First-principles data

An In atom (bonded to 6 O at 2.09 to 2.63 Å) in low-density a-InGaZnO4 (ρ = 5.24 g/cm³) (no defects, quench #4) was studied in LAK on r2SCAN geometries (remark: such values missed their lab check, which had only other elements; a learned potential made the glass), where its indium-115 quadrupolar coupling C_Q equals -117 MHz.

cyclo[CH2CH2CH2CH2CHCH] adsorbed on Al-terminated γ-TiAl(110) was studied in detailed balance with unit sticking on rev-vdW-DF2 (remark: this method missed its lab check on binding energies), where its log10(k_des/s⁻¹) at 200 °C equals 10.4, its log10(k_des/s⁻¹) at 300 °C equals 11.3 and its log10(k_des/s⁻¹) at 400 °C equals 11.9.

The reaction HfCl4 → HfCl3* + Cl* at a full inhibitor layer of pyrrole (bound by pyrrole → C4H4N* + ½ H2; 4.7 per nm²) on bare tungsten(110) (1.48 nm² supercell, gas pressure 10 Pa) was studied in transition-state theory on rev-vdW-DF2//r2SCAN+rVV10 (remark: not checked against measurements; the product can fall back, so it assumes a further step that takes 1 s; with estimated vibrations), where its lg(r_net / s⁻¹) per site, competing pathways excluded, T = 150 °C equals -20.4, its lg(r_net / s⁻¹) per site, competing pathways excluded, T = 250 °C equals -19.2 and its lg(r_net / s⁻¹) per site, competing pathways excluded, T = 350 °C equals -18.3.

A Zn atom (bonded to 4 O; 3.88 Å from the defect) at an O vacancy holding two H (charge +2; as one H on metal and a hydroxyl; the missing O was bonded to 1 Ga and 3 Zn; nearest metals Ga at 1.7 Å, Zn at 2.1 Å, Zn at 2.2 Å, Zn at 2.7 Å and Ga at 3.0 Å) in amorphous indium gallium zinc oxide with an atomic ratio of In:Ga:Zn = 1:3:2 was studied in r²SCAN (remark: not checked against measurements; a learned potential made the glass; includes a lasting rearrangement of the glass; without the cell's charged background, about 0.2 eV higher per unit of positive charge; with the core hole its sign may differ), where its ΔEB(Zn 1s, initial state) with respect to the pristine-film Zn average equals 0.48 eV and its Zn 1s BE shift (initial state only, same atom, defective minus pristine) equals 0.84 eV.